First-principles data

oxygen interstitial (O_i) in the vicinity of the interface between HfO2/SiO2 and Si0.5Ge0.5(001) coherently strained to silicon, a-SiO2 region, 0.1 Å from interface 1 (top face of Si0.5Ge0.5(001) facing SiO2), 2×Si at q = 0, 2×Si at q = -2 | HISS (remark: one site in one model; shallow levels aren't counted; the defect moves or rebonds away from this site) | stable charge across the gap of Si0.5Ge0.5: 0.00 e
hexagonal La2O3 (space group P-3m1, #164), lanthanum-site silver (Ag(La)) | hybrid DFT (HSE06) | displacement of the Ag atom from the lattice site (charge -4): 0.83 Å
a-In–Ga–Zn–O with cation ratio In:Ga:Zn = 3:2:1, O atom (neighbours Ga at 1.86 Å (which has 4 O), In at 2.14 Å (5 O), In at 2.17 Å (5 O); 2.06 Å from the defect) at an O vacancy (charge +2; the missing O was bonded to 3 In; nearest metals In at 2.0 Å, In at 2.3 Å, In at 2.4 Å, Ga at 3.1 Å and Ga at 3.4 Å), 1 eV broadening applied, energy calibrant: measured ZnO peak | r2SCAN with a full core hole (remark: such values missed their lab check; a learned potential made the glass) | onset of the O K-edge absorption (where the cross-section reaches 0.25 Mb): 531.71 eV | centroid of the O K-edge absorption (over 528 to 548 eV): 538.46 eV | peak energy of the O K-edge absorption (1st of 3 peaks): 533.7 eV | peak energy of the O K-edge absorption (2nd of 3 peaks): 539.6 eV | peak energy of the O K-edge absorption (3rd of 3 peaks): 542.3 eV
CoSi2(111) without adsorbates, its outer trilayer consisting of one Co plane between two Si planes, N atom (bonded to 2 N, and to Co of the surface) of intact adsorbed benzotriazole, θ = 0.91 nm⁻² | RPBE ΔSCF on r2SCAN+rVV10 geometries (remark: not checked against measurements) | core-level N 1s binding-energy shift (relative to N bonded to 2 N in gaseous benzotriazole, after adding the adsorbate-free surface's work function): -0.45 eV
Al2Cu (space group I4/mcm, #140), freestanding 1.12 nm (101) film, 18 atomic planes, both sides ending in Al 0.34 Å above the adjacent Cu plane as cut, ordered H overlayer adsorbed on the upper side at 4.3 atoms nm⁻², current in the [010] direction at 300 K | RPBE on rescaled r2SCAN geometries (remark: not checked against measurements) | ballistic conductance per width (Fermi level shifted by -0.2 eV): 8.20 G₀/nm | ballistic conductance per width (Fermi level shifted by -0.1 eV): 8.48 G₀/nm | ballistic conductance per width (Fermi level shifted by +0.1 eV): 7.44 G₀/nm | ballistic conductance per width (Fermi level shifted by +0.2 eV): 7.49 G₀/nm
reaction YCl3(g) + SiHCl3(g) → Y(SiCl3)Cl2(g) + HCl(g) | ωB97X-D3(BJ) | H-Cl distance (new bond in the second product): 1.28 Å | H-Cl Mayer bond order (new bond in the second product): 0.99
short-circuited Pt(111)/Hf0.5Zr0.5O2(111)/Pt(111) capacitor with the film in the ferroelectric Pca2_1 phase, 6 cation planes thick, ordered alloy, fcc Pt strained to fit the film, abrupt single-domain model, polarization counted from cubic fluorite, polarized from bottom to top, with one O vacancy just under cation plane 6 from the bottom (by its place in the cubic fluorite), on a site that is threefold in the bulk, one per 45 Å², neutral cell | r2SCAN+rVV10 (remark: not checked against measurements; an electrode reconstructed; the vacancy moved to another sort of site, and these values are for that one) | vacancy formation energy (relative to O2 at 0 K, uncorrected): 2.88 eV | number of electrons that the defect gives the bottom electrode's own atoms (Bader): 0.01 | number of electrons that the defect gives the top electrode's own atoms (Bader): 0.92
anatase (TiO2), titanium-site iron (Fe(Ti)), total magnetization (μB): 5 for q = -1, 4 for q = -2 | DD-r2SCAN (remark: from an extrapolated curve; such barriers missed their lab check, and real ones can be far lower) | classical capture barrier from the configuration-coordinate curves (electron capture at charge -1): 0.11 eV | Marcus capture barrier (electron capture at charge -1): 0.12 eV
α-quartz SiO2(0001) with Si–O–Si bridges closing the surface and no hydroxyls, Cl atom (bonded to Si of the surface) of the adsorbed product of the step HfCl4 → HfCl3* + Cl*, θ = 0.70 nm⁻² | PBEsol ΔSCF on r2SCAN+rVV10 geometries (remark: not checked against measurements; the product may have lower forms) | core-level Cl 2p3/2 binding-energy shift (relative to Cl bonded to Hf in gaseous HfCl4): -0.54 eV
interstitial O near the GeO2/Ge(001) interface, 7.6 Å into the Ge from interface 1, bonded to 2 Ge at charge 0 | hybrid DFT (HSE06) (remark: one site in one model; shallow levels aren't counted) | stable charge across the gap of Ge: 0.00 e
wet-etch step in which aqueous F⁻ together with NH4⁺ breaks the Si-O bond of Si(OSiH3)3-OH (cluster model for SiO2), 3 additional explicit water molecules, 1 M preassociated etchant, associative pathway | PBE0-D3(BJ)/SMD//B3LYP-D4 (remark: this method missed its lab check) | Gibbs energy of the intermediate relative to the separated reactants (adduct, 25 °C): 31.1 kJ/mol | Gibbs energy of the second transition state relative to the separated reactants (Si-O breaks and H transfer, 25 °C): 65.3 kJ/mol | Gibbs energy of the product complex relative to the separated reactants (25 °C): 47.5 kJ/mol
amorphous-phase Y2O3, reaction Y-O + NH3 → Y-NH2 + H-O of one molecule with one Y-O bond, at one 2.16 Å bond picked as typical, with the attacked Y bonded to 6 O, and the leaving O to 4 Y at angles of 87°, 100° and 105° to the bond, with the molecule beside it, before it reacts | r2SCAN+rVV10 (remark: a learned potential made the glass; other bonds change too) | distance from the attacked Y to the leaving O: 2.45 Å | distance from the attacked Y to the molecule's N: 2.50 Å | distance from the molecule's N to the transferred H: 1.07 Å | distance from the leaving O to the transferred H: 1.54 Å
ferroelectric orthorhombic HfO2, hafnium-site tantalum next to a hydrogen interstitial defect (Ta(Hf)–H(i)), charge -1, spin 1/2, about C1 symmetry, nucleus: Ta with 1 H at 1.82 Å and 7 O at 2.02 to 2.73 Å, part of the defect and with the most spin | r2SCAN on HSE06 geometries (remark: the electron may be partly the host's own) | net spin on the atom (in its Voronoi cell): 0.645 electrons
ordered In0.25Al0.75As (space group P-43m, #215), palladium interstitial defect (Pd(i)), ordered alloy | DD-RSH-CAM (remark: a lower state may be missing; this method missed its lab check) | highest stable charge: 1 e | lowest stable charge: 0.00 e
gaseous Hf(OMe)4(OMe2), name: (dimethyl ether)tetramethoxohafnium | ωB97M-V without VV10//ωB97X-D3(BJ) (remark: not checked against measurements) | mean static electronic polarizability: 21.0 Å³
V_Ga near the HfO2/GaAs(110) interface, distance 3.3 Å into GaAs from interface 2, (110) lower face of GaAs meeting HfO2, site coordinated by 4 As | hybrid DFT (HSE06) (remark: one site in one model; a metastable level; the defect moves or rebonds away from this site; this method missed its lab check; includes rebonding) | vertical level above valence band of GaAs (charge +1 to 0): 1.34 eV | relaxation energy after the vertical transition (charge +1 to 0): 0.50 eV | mass-weighted displacement ΔQ between the charge states (+1/0): 24.5 amu^½ Å
CH2CH2I adsorbed on Ir(111) precovered with 1.9 (MeCp) per nm², 1.61 nm² cell | r2SCAN+rVV10//rev-vdW-DF2 (remark: the same calculation in rev-vdW-DF2 missed its lab check on clean surfaces) | formation energy (against CH4(g), HI(g) and H2(g)): 0.63 eV
hydroxylated wurtzite ZnO(0001), with 5.6 bridging OH per nm², C atom (in C5H15N2Sn; bonded to 3 H and Sn) of the adsorbed product of the step O-H* + SnMe(NMe2)3 → O-SnMe(NMe2)2* + HNMe2, coverage 0.92 per nm² | r2SCAN on r2SCAN+rVV10 geometries (remark: the slab has an unscreened polarization field; the product may have lower forms) | Bader charge of C (ground state): -0.34 e | Bader charge of C (with the core hole, counting its charge): -1.21 e | adsorbate's gain of Bader electrons with the core hole (which overstates the charge transfer): 0.20
ordered Mg0.75Cd0.25Te (space group P-43m, #215), magnesium-site silicon (Si(Mg)), ordered alloy | r2SCAN+rVV10 | distance from the Si atom to its nearest neighbour, Te (charge -1): 2.76 Å | displacement of the Si atom from the lattice site (charge -1): 1.43 Å
atomic I adsorbed on Co/Si-terminated CoSi(100) precovered with 3.2 Me-amd per nm², 1.56 nm² cell, Me-amd: N,N'-dimethylacetamidinate | optB88-vdW//rev-vdW-DF2 (remark: the same calculation in rev-vdW-DF2 missed its lab check on clean surfaces; the layer has a lower arrangement that the search missed) | adsorption energy (negative if bound): -2.64 eV
C (space group Fd-3m), S on C's site next to interstitial H, charge 0, Cs symmetry, local vibrational mode: the highest of 3, mainly a stretch of S-H | DFT (r2SCAN) | anharmonic fundamental wavenumber (along this mode alone): 3063 cm-1 | anharmonic first-overtone wavenumber: 6047 cm-1 | anharmonic fundamental wavenumber (with D in place of H): 2207 cm-1 | anharmonic H/D wavenumber ratio: 1.388 | anharmonic change of the wavenumber (from the harmonic one): -2.5 %
hydrolysis of the Si–O bond in the SiO2 cluster model Si(OH)3-OSi(OSiH3)3 by H2O in aqueous solution, 3 additional explicit water molecules, pure water, associative mechanism | ωB97M-V/SMD//B3LYP-D4 (remark: this method missed its lab check) | Gibbs energy barrier at 25 °C (largest rise from the reactants or any minimum reached first): 77.1 kJ/mol | log10 of the Eyring rate per bond in s⁻¹ (25 °C, in pure water): -0.7
bare Rh(111), ordered monolayer of the sulfonic acid C8H18O3S (R-SO3H → RSO3* + ½ H2, R = octyl) | rev-vdW-DF2 (remark: this kind of calculation missed its lab check) | packing density with the lowest energy per molecule (out of 3.22, 4.02 and 4.6): 4.60 molecules/nm²
rock salt GaN with Li on 12.5% of the cation sites and Si on 25% of the cation sites, stress-free, one quasi-random Ga30Si12Li6N48 cell | HSE06 on r2SCAN+rVV10 geometries (remark: not checked against measurements) | highest filled level relative to the wurtzite phase's (aligned at the anions): -0.53 eV | lowest empty level relative to the wurtzite phase's (aligned at the anions): -0.47 eV
HfZrO4 (space group Pc), La on Zr's site next to interstitial H, polar orthorhombic phase, Hf and Zr in alternate (001) planes, charge -1, spin 1/2, about C1 symmetry, nucleus: Hf with 7 O at 2.04 to 2.25 Å, 3.46 Å from the atom with the most spin | r2SCAN on HSE06 geometries (remark: hardly checked against measurements for such a metal; this charge is never the stable one; the isotropic part lacks core polarization) | isotropic ¹⁷⁷Hf hyperfine coupling a: 9.27 MHz | axial ¹⁷⁷Hf hyperfine coupling b (A∥ = a + 2b): -0.40 MHz
Pca2₁ Hf0.25Zr0.75O2 with 3.12% Ba on cation sites, compensated by vacancies on 1.56% of O sites, zero pressure, one Zr24Hf7BaO63 SQS | r2SCAN+rVV10 (remark: not checked against measurements) | lattice constant a: 5.282 Å | lattice constant b: 5.052 Å | lattice constant c: 5.101 Å
a-In–Ga–Zn–O with cation ratio In:Ga:Zn = 5:1:6, O atom (bonded to 2 In and 4 Zn at 2.13 to 2.35 Å), undefected host, quenched structure no. 7 | LAK on r2SCAN geometries (remark: such values missed their lab check; a learned potential made the glass) | quadrupole coupling C_Q of ¹⁷O: 2.02 MHz
clean (10-10) surface of AlN, reaction GeH4(g) → GeH3* + H* (dissociative adsorption; GeH3 goes to the N atom and H to the Al atom) at two bonded surface atoms (bare Al and bare N), cell cross-section 1.23 nm² parallel to the surface | HSE06-D3(BJ)//r2SCAN+rVV10 (remark: not checked against measurements) | adsorption energy before reaction (negative if bound): -0.68 eV | reaction energy (from the separated reactants to the product): -2.25 eV | reaction energy (from the separated reactants to the product, at the best site found): -2.53 eV
amorphous Ga-Zn oxide (Ga:Zn = 1:1), Zn atom (bonded to 4 O at 1.95 to 2.01 Å) (the higher in coupling of 2 such), defect-free, quenched sample 4 | LAK on r2SCAN geometries (remark: such values missed their lab check; a learned potential made the glass) | quadrupole coupling C_Q of ⁶⁷Zn: 19.6 MHz
an extra Rh atom in organosilicate glass (SiCOH) with CH2 as a quarter of its bridges, mean over cells' lowest sites | PBEsol on r2SCAN geometries (remark: not checked against measurements; the glass is a bond-switching model; inside a band) | transition level above valence band (+3/+2): -1.01 eV
CuAu-type In0.5Ga0.5As, gallium-site beryllium (Be(Ga)), model alloy with In and Ga in alternate (001) planes (real material mostly random), defect charge -1, D_2d local symmetry | PBEsol at r2SCAN's lattice | mean distance from Be to 4 As neighbours (for the defect's Be, 64-site cell, one k-point): 2.315 Å
bare Cu(110) slab, C atom (in C6H5CoO; bonded to O and Co, and to 2 Cu of the surface) of the adsorbed product of the step CoCp(CO)2 → Co(C5H5)(CO)* + CO*, θ = 0.93 nm⁻² | r2SCAN on r2SCAN+rVV10 geometries (remark: the product may have lower forms) | Bader charge of C (ground state): 0.66 e | Bader charge of C (with the core hole, counting its charge): -0.01 e | adsorbate's gain of Bader electrons with the core hole (which overstates the charge transfer): 0.98